compound; symmetry; theory; calculated band gap [eV]
PdTcF6; P42nm; HSE06; 3.01